Computed values

RbTlZn2Sb2 [No. 164]
functional: r²SCAN
a: 4.529 Å
cell length c: 10.67 Å

SrAu2ZnSn [No. 119]
functional: HSE
mean density of states in a window of roughly ±0.2 eV centred on E_F: 0.416 states/eV per atom

HfTi2Te6 [No. 162], two-dimensional crystal, 4-layer-thick film
functional: r2SCAN+D3(BJ)
energy of cleavage: 0.43 J/m2

Hf3VS8 [No. 10]
functional: r2SCAN+D3(BJ)-ATM
mean density of states in a window of roughly ±0.4 eV centred on E_F: 0.237 states/eV per atom
spin polarization around the Fermi energy: 73.16 %
maximum atom-resolved spin moment: 1.230 μ_B

rhombohedral Sb2Te3 [No. 166], Ag at the Sb position (AgSb), 1 of 14 replaced
functional: r2SCAN+D3(BJ)
a: 4.245 Å
cell length c: 30.76 Å
⟨d⟩ from the doped site to its 6 NNs: 3.024 Å
volume change per atom: -2.143 %

CaGa4 [I4/mmm], La substituting for Ca, 1 in 9
functional: DFT-LDA
remark: doubtful: it includes the strain energy of another functional's geometry
substitutional energy: -0.65 eV

In5AlNP5 [P1], O substituting for N, 1 in 4
functional: optB86b-vdW
remark: doubtful: it includes the strain energy of another functional's geometry
substitutional energy: -2.60 eV

Ta2RuFe3 [No. 194], (10-10) slab, slab thickness = 12.4 Å
functional: HSE
calculated E_g: 0.00 eV

Tl2InTiCl6 [No. 148]
functional: PBEsol+DMFT
calculated E_g: 0.90 eV

Sn5GeSi5C [Cm]
functional: GGA-PBEsol
ΔH_f: 0.31 eV atom⁻¹

GaGe3C3N [Pm]
functional: PET-OMAD-S (machine-learned potential)
Debye temperature from elastic wave velocities: 687.6 K

LiCeCu2P2, (11-20) thin film, approximately 8 Å thick, with Lu on the outermost Ce sites
functional: HSE
magnetization M: 0.08 μ_B/atom

Ti2WRu [No. 123]
functional: LDA+SOC
mean density of states in a window of roughly ±0.4 eV centred on E_F: 0.782 states/eV per atom

CrAuSe4 [No. 10], Nb at the Cr position (NbCr), 1 of 4 replaced
functional: WC
remark: doubtful: it includes the strain energy of another functional's geometry
substitutional energy: -0.06 eV

Al2Si2O7 [No. 12], (010) slab, slab thickness = 12.2 Å
functional: GGA-PBEsol
calculated direct gap E_g,dir: 4.770 eV

Heusler FeCo2Ge [Fm-3m]
functional: r²SCAN
mean density of states in a window of roughly ±0.4 eV centred on E_F: 0.242 states/eV per atom
maximum atom-resolved spin moment: 3.142 μ_B